{"compound": "Ba2ZrS2Te2", "space_group": "No. 139", "method": "HSE06 hybrid DFT", "lattice constant a [Å]": 5.027, "lattice constant c [Å]": 17.48}
{"compound": "Cd4Zn3Te7", "space_group": "No. 160", "system": "Tl-on-Cd substitution (site 1 of 4), 1 out of 12", "method": "r2SCAN meta-GGA", "lattice constant a [Å]": 4.500, "lattice constant c [Å]": 78.28, "mean distance from the doped site to its 4 nearest neighbours [Å]": 2.994, "change in volume per atom [%]": 1.119}
{"compound": "ordered FeS0.5Se0.5", "space_group": "No. 99", "system": "Br-on-S substitution, 1 out of 8", "method": "r²SCAN+rVV10", "lattice constant a [Å]": 3.824, "lattice constant c [Å]": 5.542}
{"compound": "Nb3Mo5", "space_group": "No. 229", "method": "r2SCAN meta-GGA", "lattice constant a [Å]": 6.401}
{"compound": "ScCuGa2", "space_group": "No. 123", "method": "r2SCAN meta-GGA", "lattice constant a [Å]": 3.994, "lattice constant c [Å]": 3.981}
{"compound": "CrAg3S4", "space_group": "No. 121", "system": "Br-on-S substitution, 1 out of 16", "method": "DFT (PBEsol)", "lattice constant a [Å]": 5.612, "lattice constant c [Å]": 10.74, "mean distance from the doped site to its nearest neighbour [Å]": 2.347, "change in volume per atom [%]": 1.682}
{"compound": "In8P3Sb5", "space_group": "P4mm", "system": "S substituting for P (site 1 of 3), 1 in 6", "method": "r2SCAN meta-GGA", "lattice constant a [Å]": 5.807, "lattice constant c [Å]": 12.70, "mean distance from the doped site to its nearest neighbour [Å]": 2.095, "change in volume per atom [%]": 0.698}
{"compound": "AsO2", "system": "Br substituting for O (site 1 of 3) in a sheet, 1 in 16", "method": "r2SCAN meta-GGA", "lattice constant a [Å]": 4.867, "lattice constant b [Å]": 7.924, "height between the outermost atoms [Å]": 7.834, "mean distance from the doped site to its 2 nearest neighbours [Å]": 3.044, "change in area per atom [%]": 0.259}
{"compound": "InSb", "space_group": "No. 156", "system": "Ca-on-In substitution, 1 out of 18", "method": "DFT (PBEsol)", "lattice constant a [Å]": 4.613, "lattice constant c [Å]": 7.618, "mean distance from the doped site to its 4 nearest neighbours [Å]": 2.999, "change in volume per atom [%]": 1.148}
{"compound": "FeCo3PtNi3", "space_group": "P2/m", "method": "DFT (PBEsol)", "lattice constant a [Å]": 5.029, "lattice constant b [Å]": 3.510, "lattice constant c [Å]": 5.067}
{"compound": "RuZn4", "space_group": "No. 87", "system": "Al-on-Zn substitution, 1 out of 20", "method": "r2SCAN meta-GGA", "lattice constant a [Å]": 6.314, "lattice constant c [Å]": 3.424, "mean distance from the doped site to its 12 nearest neighbours [Å]": 2.704, "change in volume per atom [%]": 0.170}
{"compound": "CdSiSb2", "system": "(110) film, about 9 Å thick (on the ordered crystal's own axes)", "method": "DFT (PBEsol)", "lattice constant a [Å]": 7.478, "lattice constant b [Å]": 7.478, "mean distance to the nearest neighbour [Å]": 2.612, "height between the outermost atoms [Å]": 7.804}
{"compound": "LaYCrN4", "space_group": "P21/m", "method": "r2SCAN meta-GGA", "lattice constant a [Å]": 5.571, "lattice constant b [Å]": 5.532, "lattice constant c [Å]": 6.915, "density [g/cm³]": 5.509, "mean distance to the nearest neighbour [Å]": 1.932, "β of the conventional cell [°]": 108.2}
{"compound": "Mg3Ir2CuIn3", "space_group": "No. 189", "system": "Li-on-Mg substitution, 1 out of 9", "method": "r2SCAN meta-GGA", "lattice constant a [Å]": 7.629, "lattice constant c [Å]": 3.127, "mean distance from the doped site to its 13 nearest neighbours [Å]": 2.966, "change in volume per atom [%]": -0.846}
{"compound": "SrSnZnSb2", "space_group": "No. 36", "method": "r2SCAN meta-GGA", "lattice constant a [Å]": 4.722, "lattice constant b [Å]": 17.25, "lattice constant c [Å]": 7.338, "density [g/cm³]": 5.726, "mean distance to the nearest neighbour [Å]": 2.928, "mean distance from Zn to its 4 nearest neighbours [Å]": 2.787}
{"compound": "Hf2PdZnGe2", "space_group": "Pmc21", "method": "r2SCAN meta-GGA", "lattice constant a [Å]": 3.917, "lattice constant b [Å]": 7.760, "lattice constant c [Å]": 6.607}
{"compound": "Co4LiZnGe2", "space_group": "No. 123", "method": "r2SCAN meta-GGA", "lattice constant a [Å]": 2.838, "lattice constant c [Å]": 5.585, "density [g/cm³]": 8.367, "mean distance to the nearest neighbour [Å]": 2.425, "mean distance from Zn to its 14 nearest neighbours [Å]": 2.631, "mean distance from Li to its 14 nearest neighbours [Å]": 2.631}
{"compound": "CdHg2STe2", "space_group": "No. 44", "method": "r2SCAN meta-GGA", "lattice constant a [Å]": 4.500, "lattice constant b [Å]": 4.508, "lattice constant c [Å]": 18.91}
{"compound": "HgZnSeTe", "space_group": "No. 115", "system": "In-on-Zn substitution (next to 4 Te), 1 out of 8", "method": "r2SCAN meta-GGA", "lattice constant a [Å]": 4.357, "lattice constant c [Å]": 12.44, "mean distance from the doped site to its 4 nearest neighbours [Å]": 2.813, "change in volume per atom [%]": 2.548}
{"compound": "Pb3Sn2SeTe4", "space_group": "No. 8", "system": "P-on-Te substitution (site 2 of 4), 1 out of 12", "method": "r2SCAN meta-GGA", "lattice constant a [Å]": 7.712, "lattice constant b [Å]": 4.494, "lattice constant c [Å]": 18.62, "mean distance from the doped site to its 6 nearest neighbours [Å]": 2.943, "change in volume per atom [%]": -2.552}
{"compound": "Ni2Mo3O8", "space_group": "No. 186", "system": "Cr-on-Ni substitution (4-fold site), 1 out of 4", "method": "r2SCAN meta-GGA", "lattice constant a [Å]": 5.753, "lattice constant c [Å]": 9.877, "mean distance from the doped site to its 4 nearest neighbours [Å]": 1.956, "change in volume per atom [%]": 0.592}
{"compound": "BaZn3Al4", "space_group": "No. 123", "system": "Ge-on-Al substitution, 1 out of 16", "method": "r2SCAN meta-GGA", "lattice constant a [Å]": 4.393, "lattice constant c [Å]": 8.396, "mean distance from the doped site to its 9 nearest neighbours [Å]": 2.888, "change in volume per atom [%]": 0.214}
{"compound": "SrAl2S4", "space_group": "No. 66", "system": "Ge-on-Al substitution, 1 out of 12", "method": "r2SCAN meta-GGA", "lattice constant a [Å]": 5.979, "lattice constant b [Å]": 10.55, "lattice constant c [Å]": 10.59, "mean distance from the doped site to its 4 nearest neighbours [Å]": 2.389, "change in volume per atom [%]": 0.677}
{"compound": "antifluorite K2Po", "method": "r2SCAN meta-GGA", "lattice constant a [Å]": 8.361}